DFT results

A Sr dopant on a Ba site (SrBa) in Al4Ga3AuBa2 (space group P-4m2, No. 115) (on 1 of 8 sublattice sites) was studied in r2SCAN+rVV10+SOC (remark: doubtful: it includes the strain energy of another functional's geometry), where its substitutional energy equals 0.02 eV.
Within GGA-PBEsol, an Ag dopant on a Pd site (AgPd) (next to 4 Pd and 8 Pt) in Pd3Pt4Ir (space group C2/m, No. 12) (on 1 of 12 sublattice sites) is found to have a substitutional energy of 0.20 eV.
An As dopant on a Se site (AsSe) (site 5 of 6) in CdMgSe2 (space group P3m1, No. 156) (on 1 of 24 sublattice sites) was studied in GGA-PBEsol, where its substitutional energy equals 2.95 eV.
A Ru dopant on a W site (RuW) in tetragonal WBaO4 (on 1 of 4 sublattice sites) was studied in HSE06, where its substitutional energy equals 6.38 eV.
A Sb dopant on a W site (SbW) (site 3 of 3) in MoW3S2Te6 (space group Pmm2, No. 25) (on 1 of 6 sublattice sites) was studied in HSE06 (remark: doubtful: it includes the strain energy of another functional's geometry), where its substitutional energy equals 3.23 eV.
Within r2SCAN+D3(BJ)-ATM, a C dopant on a N site (CN) in In4NAs3 (space group P-4m2, No. 115) (on 1 of 4 sublattice sites) is found to have a substitutional energy of 2.21 eV.
A Bi dopant on a Cd site (BiCd) in chalcopyrite CdSiAs2 (on 1 of 8 sublattice sites) was studied in HSE06 (remark: doubtful: it includes the strain energy of another functional's geometry), where its substitutional energy equals 2.48 eV.
A S dopant on a P site (SP) (9-fold site) in Ru6CaP4 (space group P-6m2, No. 187) (on 1 of 12 sublattice sites) was studied in GGA-PBEsol, where its substitutional energy equals 1.31 eV.